Calculated properties

With r²SCAN, we obtain for barium hafnium phosphide (BaHfP2) [No. 129] a volume of 28.3 Å³/atom. Calculations on gold chromium oxide (AuCrO2) [No. 166] with r²SCAN yield a volume of 12.0 Å³/atom. With r²SCAN, we obtain for the Ni-Ir-Zn-Al compound Ni6IrZn3Al2 [No. 1] a volume of 11.8 Å³/atom. Calculations on Na2ZnTiS4 [I-4] with r²SCAN yield a volume of 23.9 Å³/atom.